Computed values

Task: estimate the harmonic transition-state theory on optB88-vdW//rev-vdW-DF2 result for the reaction Ni(CH2CHCH2)(Cp)* → Ni(CH2CHCH2)* + (Cp)* on Ni/Si-terminated NiSi(111) precovered with 2.6 H per nm² (cell cross-section 1.16 nm^2) (remark: the same calculation in rev-vdW-DF2 missed its lab check on clean surfaces' barriers; the barrier may be too high, as the path starts above the reactants' lowest state; the layer rearranges into a higher form than its reference, and a lower one may exist; DFT didn't follow the whole path; may be too fast, as any rise to the separated fragments isn't counted).
Answer: log10 of the probability of reaction per impinging gas molecule at 300 °C, provided the layer does not block it 0.0

Q: What does harmonic transition-state theory on optB88-vdW//rev-vdW-DF2 give for the reaction Mo(PhEt)2* → Mo(PhEt)* + PhEt* on Mo(110) precovered with 1.1 PhEt per nm² (1.75 nm² cell, PhEt: ethylbenzene) (remark: the same calculation in rev-vdW-DF2 missed its lab check on clean surfaces' barriers; any barrier to entering the layer is left out; only an estimate, as no saddle converged; may be too fast, as any rise to the separated fragments isn't counted)?
A: The log10 of the probability of reaction per impinging gas molecule at 300 °C, provided the layer does not block it is 0.0.